DFT results

| compound | case | theory | remark | Co 2p3/2 binding energy (referenced to the Fermi level, calibrated to one measured line) [eV] |
|---|---|---|---|---|
| clean CoSi₂(111) surface with Si–Co–Si trilayer termination | surface Co atom (bonded to 6 Si, and to Cl and W of the adsorbate; 0.5 Å below the adsorbate-free surface's top heavy atom) beside reacted WOCl4 (split into Cl2OW (on Co and Si), Cl (on Si) and Cl (on Co and Si)), adsorbed at an areal density of 0.91/nm² | r2SCAN ΔSCF on r2SCAN+rVV10 geometries | its lab check passed, but had no case like this; its calibration, in a metal, may not carry over; other products may be lower | 778.23 |
| bare Co(0001) surface | surface Co atom (bonded to H and 9 Co; level with the adsorbate-free surface's top heavy atom; one of 3 alike) beside reacted AlHMe2 (split into CH3Al (on Co), H (on Co) and CH3 (on Co)), adsorbed at an areal density of 1.19/nm² | r2SCAN ΔSCF on r2SCAN+rVV10 geometries | its lab check passed, but had no case like this; its calibration, in a metal, may not carry over; other products may be lower; about the mean of a spin-split line | 778.35 |